| compound | symmetry | functional | average volume per atom [Å^3/atom] |
|---|---|---|---|
| HfCoNiSi2 (hafnium cobalt nickel silicide) | I-4m2 | GGA-PBEsol | 13.1 |
| ZrSSe | R3m | rev-vdW-DF2 | 24.3 |